Calculated properties

Within DFT-r2SCAN, an H atom (of a hydroxyl; nearest O at 0.970 and 2.17 Å; its O has In at 2.17 Å (which has 5 O), In at 2.28 Å (6 O)) at interstitial H (charge -1; as a hydroxyl; nearest metals In at 2.6 Å, Ga at 2.7 Å, In at 2.8 Å, Ga at 2.8 Å and In at 2.8 Å) in amorphous In-Ga-Zn oxide (In:Ga:Zn = 2:2:1) (remark: such values missed their lab check, which had only other elements; a learned potential made the glass; metals trap two of the electrons, and in HSE06 such forms are almost never as stable as charge +1; includes a lasting rearrangement of the glass) is found to have a ²H C_Q of 0.285 MHz and a quadrupole asymmetry parameter η of 0.06.

Within PBEsol on r2SCAN+rVV10 geometries, a parallel-plate capacitor of wurtzite-type AlN(0001) with both Pt(111) plates grounded (8 cation planes thick, fcc Pt strained to fit the film, single domain, with 1/3 F added for each outermost cation at its top interface, polarized toward the top interface) (remark: not checked against measurements; an electrode reconstructed; an electrode reconstructed in the reference capacitor; includes any change in the interface's reconstruction) is found to have an energy change from the stoichiometric interface (relative to F2 at 0 K, uncorrected) of -1.75 eV per F added.

Within r2SCAN on HSE06 geometries, Ca on Ga's site next to Zr on Ga's site in β-Ga2O3 in C2/m (charge +1, spin 1/2, on the Ga site with 6 O at a mean 2.00 Å and the Ga site with 6 O at a mean 2.00 Å, about C1 symmetry) is found to have a N↑ − N↓ summed over all Ca atoms of 0.00 electrons, a N↑ − N↓ summed over all Ga atoms of -0.02 electrons, a N↑ − N↓ summed over all O atoms of 1.02 electrons and a N↑ − N↓ summed over all Zr atoms of 0.00 electrons.

Al(N(CH3)2)(Me-amd) adsorbed on Al-terminated NiAl(100) (Me-amd: N,N'-dimethylacetamidinate) was studied in rev-vdW-DF2 (remark: this method missed its lab check), where its energy of formation from Al(s), CH4(g), NH3(g) and H2(g) equals 2.09 eV.

the metathesis reaction WH(O)2Cl + SiH4 → WH2(O)2 + SiH3Cl in the gas phase was studied in PW6B95-D3(BJ)//ωB97X-D3(BJ) (remark: not checked against measurements), where its heat of reaction ΔH at 298 K equals 68.6 kJ/mol.

Within HSE06 ΔSCF on r2SCAN geometries, an O atom (of a hydroxyl; neighbours Zn at 2.01 Å (which has 4 O), Zn at 2.01 Å (4 O), Zn at 2.04 Å (4 O); H at 0.977 Å; 0.98 Å from the defect) at interstitial H (charge +1; as a hydroxyl; nearest metals Zn at 2.4 Å, Zn at 2.5 Å, Zn at 2.6 Å, Zn at 2.6 Å and Ga at 2.8 Å) in amorphous Ga-Zn oxide (Ga:Zn = 1:5) (remark: a learned potential made the glass; without the cell's charged background, about 0.2 eV higher per unit of positive charge) is found to have an O 1s core-level binding energy shift relative to the O average in the defect-free film of 1.60 eV.

A free-standing (100) slab, 3.08 nm thick, of TaN in Fm-3m (14 atomic layers) was studied in RPBE on rescaled r2SCAN geometries (remark: not checked against measurements; partly reconstructed from the ideal cut), where its per-atom excess energy E_exc vs. bulk (0 K) equals -0.015 eV/atom and its excess energy per unit nominal surface area at 0 K equals -0.33 J/m².

IrCl(CO)3* ⟶ Ir(CO)3* + Cl* on a 7.6 nm⁻² I-precovered, Si-terminated IrSi(011) surface (b < a < c) (1.57 nm² cell) was studied in RPBE//rev-vdW-DF2 (remark: the saddle has no imaginary mode on a rigid slab; the layer rearranges into a higher form than its reference, and a lower one may exist; it binds differently on the clean surface), where its transition-state destabilization relative to the clean surface, both energies referenced to the gas (positive = less stable) equals 4.93 eV.

A nearest-neighbor Sr_La–Si_La pair in hexagonal La2O3 (charge -2, C1 symmetry, local vibrational mode: the highest of 2, mainly a stretch of O-Si) was studied in RPBE at r2SCAN's lattice (remark: its lab check passed, but had no case like this; the structure may be metastable in r2SCAN), where its mode frequency (harmonic) equals 675 cm^-1.

Within CCSD(T)//ωB97X-D3(BJ), the gas-phase dissociative ionization e⁻ + HfF4(NCMe) → HfF3(NCMe)⁺ + F + 2 e⁻ (NCMe: acetonitrile) (remark: not checked against measurements) is found to have a thermodynamic threshold (T = 0 K) of 12.47 eV.

Within r2SCAN+rVV10, a shorted capacitor of polar (Pca21) Hf0.5Zr0.5O2 (001) between W(110) electrodes (8 cation planes thick, ordered alloy, bcc W strained to fit the film, abrupt single-domain model, polarization counted from cubic fluorite, with Mg in place of all the outermost cations and 1 O removed for each outermost cation at its top interface, polarized away from the top interface) (remark: not checked against measurements; the film became distorted at an interface) is found to have an out-of-plane polarization P_z of the film's central structure, evaluated at zero field with cubic fluorite as the reference of 49.5 μC/cm², a dielectric displacement at the film centre of 47.5 μC/cm², an out-of-plane strain at the film centre with respect to bulk constrained to the same in-plane lattice of 0.0 % and an average out-of-plane polar displacement of cations relative to anions in the bulk of 0.29 Å.

gaseous Co(acac)(C2H4) (name: (acetylacetonato)(ethylene)cobalt) was studied in ωB97M-V//ωB97X-D3(BJ), where its E(cation, optimized) − E(cation, neutral geometry) equals -0.74 eV.

Ba on Zn's site in wurtzite ZnO in P63mc (neutral) was studied in HSE06 (partly with r2SCAN force constants) + T-matrix (remark: not checked against measurements), where its lowest phonon resonance frequency (sharp or broad resonance) in the scattering phase shifts equals 1.7 THz.

the reaction Al(CH3)3* → Al(CH3)2* + CH3* on Al-terminated RuAl(100) precovered with 11.2 CO per nm² (1.07 nm² cell) was studied in harmonic transition-state theory on rev-vdW-DF2 (remark: this method missed its lab check on clean surfaces' barriers; it may split as it lands; the surface itself rearranges; the layer rearranges into a higher form than its reference, and a lower one may exist; the path may rise further; only an estimate, as no saddle converged), where its log10 of the forward rate constant in s⁻¹ at 200 °C equals -36.5, its log10 of the forward rate constant in s⁻¹ at 300 °C equals -28.7 and its log10 of the forward rate constant in s⁻¹ at 400 °C equals -23.3.

Within DFT-r2SCAN, an O atom (bonded to 2 In and 1 Ga; 3.15 Å from the defect) at interstitial H (charge -1; as H on metal; nearest metals In at 1.8 Å, In at 2.0 Å, In at 2.1 Å, Ga at 3.2 Å and In at 3.5 Å) in amorphous In-Ga oxide (In:Ga = 2:1) (remark: not checked against measurements; a learned potential made the glass; usually not the lowest form at this charge; without the cell's charged background, about 0.2 eV higher per unit of positive charge; with the core hole its sign may differ) is found to have an O 1s XPS binding energy shift (initial-state approximation) referenced to the mean of all O sites in the defect-free film of -0.44 eV and an initial-state ΔBE(O 1s) vs. the same atom without the defect of -0.09 eV.

Within LAK on r2SCAN geometries, a Ga atom (bonded to 4 O; 1.84 Å from the defect) at an O vacancy (charge +2; the missing O was bonded to 1 Ga and 3 Zn; nearest metals Ga at 1.8 Å, Zn at 2.0 Å, Zn at 2.3 Å, Zn at 2.5 Å and Ga at 2.9 Å) in amorphous In-Ga-Zn oxide (In:Ga:Zn = 1:1:4) (remark: such values missed their lab check; a learned potential made the glass) is found to have a ⁷¹Ga NMR quadrupolar coupling parameter C_Q of -23.2 MHz.

Within DFT-HSE06, a nearest-neighbor O_i–Si_Hf pair in HfZrO4 in Pc (polar orthorhombic phase, Hf and Zr in alternate (001) planes, charge +1, spin 1/2, about C1 symmetry, nucleus: O with 1 O at 1.31 Å and 1 Si at 1.83 Å, part of the defect and with the most spin) (remark: this charge is never the stable one) is found to have a ¹⁷O isotropic hyperfine coupling constant of -53.0 MHz, a ¹⁷O anisotropic hfi parameter (A∥ − a)/2 of -101 MHz, a nuclear quadrupole coupling constant of ¹⁷O of 12.9 MHz, a η of 0.88, a spin-up minus spin-down electron count in the atom's Voronoi cell of 0.563 electrons and an atomic s spin population ρ_s (PAW sphere) of 0.010 electrons.

diamond(100)(2×1) + 4.0 Cl/nm², adsorbed on the bare symmetric-dimer surface (1.01 nm² cell) was studied in r2SCAN+rVV10 (remark: from a provisional projection; r2SCAN+rVV10's magnetism here may be an artefact), where its mean ICOHP of the intact C–C back bonds before modification, for surface C bonded to 1 Cl of the added atoms equals -12.84 eV and its post-modification mean ICOHP of surviving C-C back bonds at surface C bonded to 1 added Cl equals -10.03 eV.

Within rev-vdW-DF2, the band of the wag of CH2 bonded to two C (mixed with the C-C stretch of CH bonded to two C and Ru; bend of CH bonded to two C and Ru; one mode per cell) at the reacting site before the step O-Ru(EtCp)* + N2H4 → O-Ru(NHNH2)* + EtCpH (earlier: Ru(EtCp)(dmpd) binds at O-H and loses dmpd as Hdmpd; dmpd = 2,4-dimethylpentadienyl) on (101)-oriented alpha-cristobalite SiO2 with 4.9 Q3 Si-OH surface sites per nm² (1.6 nm² cell) (remark: such values missed their lab check in r2SCAN+rVV10) is found to have a harmonic normal-mode frequency of 1293 cm^-1.

Within DFT-r2SCAN, a Ga atom (bonded to 4 O; 3.79 Å from the defect) at interstitial H (charge +1; as a hydroxyl; nearest metals Zn at 2.5 Å, Ga at 2.5 Å, Ga at 2.5 Å, Ga at 2.6 Å and Zn at 2.8 Å) in amorphous gallium-zinc oxide (1:1 Ga:Zn) (remark: such values missed their lab check; a learned potential made the glass; includes a lasting rearrangement of the glass; the sign means little, as η is near 1) is found to have a ⁷¹Ga NMR quadrupolar coupling parameter C_Q of 9.9 MHz and a quadrupole asymmetry parameter η of 0.97.

Within r2SCAN+rVV10//rev-vdW-DF2, the reaction Si2Cl6* → SiCl2SiCl3* + Cl* on Ni/Si-terminated NiSi(111) precovered with 1.9 dmap per nm² (1.54 nm² cell, dmap: 1-dimethylamino-2-propoxide) (remark: the same calculation in rev-vdW-DF2 missed its lab check on clean surfaces' barriers; the layer has a lower arrangement that the search missed; the saddle is mainly another motion than the bond's breaking; the clean surface's cell may differ in width) is found to have a transition-state destabilization relative to the clean surface, both energies referenced to the gas (positive = less stable) of 0.00 eV.

the reaction Ru(EtCp)(dmpd)* → Ru(dmpd)* + (EtCp)* on Ru(10-15) precovered with 1.2 (EtCp) per nm² (1.69 nm² cell, dmpd: 2,4-dimethylpentadienyl) was studied in r2SCAN+rVV10//rev-vdW-DF2 (remark: the same calculation in rev-vdW-DF2 missed its lab check on clean surfaces' barriers; the barrier may be far too high, as the path may not begin at the reactant's lowest pose; the saddle is mainly another motion than the bond's breaking; the clean surface's value is doubtful; it binds differently on the clean surface), where its transition-state destabilization relative to the clean surface, both energies referenced to the gas (positive = less stable) equals 1.58 eV.

Within HSE06 ΔSCF on r2SCAN+rVV10 geometries, a C atom (in C6H18N3Ti; bonded to 3 H and N; one of 6 alike) of the adsorbed product of the step O-H* + Ti(NMe2)4 → O-Ti(NMe2)3* + HNMe2 on Ge(100)-2×1 surface saturated with H–Ge–Ge–OH dimers, all oriented the same way within a row (coverage 0.78 per nm²) (remark: its lab check passed, but had no case like this; the product may have lower forms) is found to have a BE(C 1s) relative to E_vac of the surface prior to adsorption (single-line experimental calibration) of 289.91 eV.

Within DFT-r2SCAN, the point defect Fe_i in LiNbO3-type LiTaO3 (remark: a lower state may be missing) is found to have a N_unpaired (q = +6) of 4, a N_unpaired (q = 0) of 2, a N_unpaired (q = -2) of 0.0, a Fe site-projected magnetic moment inside the PAW augmentation sphere, defect charge +6 of 2.47 Bohr magnetons and a Fe site-projected magnetic moment inside the PAW augmentation sphere, defect charge 0 of 2.71 Bohr magnetons.